Simulation summary

Formula	Symmetry	Functional	Remark	Highest Γ-point phonon frequency [cm^-1]
Ga4B3N7	R3	MACE-MPA-0 (machine-learned potential)	without LO-TO splitting	898